Calculated properties

## GaB2N2As (Cm), (010) surface, 4.5 Å film
PBE+D3(BJ) results
electron work function: 4.9 eV

## Cs2CuF6 (Fm-3m), neutral Cs vacancy, calculated in a cell of 36 atoms
GGA-PBEsol results
total spin magnetic moment of the cell: 2.999 μ_B
largest local spin magnetic moment μ_spin: 0.335 μ_B